Calculated properties

We ran r²SCAN+rVV10 on BiCa₂NSr (space group P4/mmm, No. 123) and found that its distance to the next valence band is 0.03 eV. We ran r2SCAN on As₂CoHf₂Rh (space group Pm, No. 6) and found that its distance to the next valence band is 0.01 eV. When PRbS₄Sn (space group P2₁/m, No. 11) is calculated with r²SCAN+rVV10, the distance to the next valence band is 0.16 eV. We ran r2SCAN on CdO₂₄P₆Zr₄ (space group R3̄, No. 148) and found that its distance to the next valence band is 0.04 eV. We ran r²SCAN+rVV10 on Br₈CaPb₃ (space group R3̄m, No. 166) and found that its distance to the next valence band is 0.04 eV. We ran r2SCAN on O₆SnWZn (space group P3̄1c, No. 163) and found that its distance to the next valence band is 0.00 eV. When Ca₁₁InP₉ (space group Iba2, No. 45) is calculated with r2SCAN, the distance to the next valence band is 0.12 eV. We ran r²SCAN+rVV10 on Rb2CuScBr6 (space group Fm-3m) and found that its distance to the next valence band is 0.00 eV. When GeP₂Sr₂ (space group P2₁/c, No. 14) is calculated with r²SCAN+rVV10, the distance to the next valence band is 0.00 eV. When AcBiCs₂S₄ (space group P2/m, No. 10) is calculated with r²SCAN+rVV10, the distance to the next valence band is 0.42 eV. We ran r²SCAN+rVV10 on CeLi₂Rb₂Te₄ (space group C2/m, No. 12) and found that its distance to the next valence band is 0.00 eV. We ran r²SCAN+rVV10 on Nd₃Rb₄Se₈Sm (space group R3̄m, No. 166) and found that its distance to the next valence band is 0.00 eV. When chalcopyrite GeP₂Zn is calculated with r2SCAN, the distance to the next valence band is 0.01 eV. When Ba₂P₄Si (space group Pnma, No. 62) is calculated with r²SCAN+rVV10, the distance to the next valence band is 0.00 eV. When Al₃Ca₂F₃O₁₂Sr₇ (space group P1, No. 1) is calculated with r2SCAN, the distance to the next valence band is 0.01 eV. We ran r²SCAN+rVV10 on Br₃F₃N₃P₃ (space group Cmc2₁, No. 36) and found that its distance to the next valence band is 0.07 eV.